## SnGe (space group P63/mmc)
r2SCAN results
average volume per atom: 28.8 Å^3/atom